Calculated properties

r²SCANh gives La16SmIr15O48 [P-1] (remark: 4f moments left out) a magnetic moment per atom of 0.0 μB per atom.
r²SCAN gives CuCr2Cl6 [Cm] a magnetic moment per atom of 0.8 μB per atom.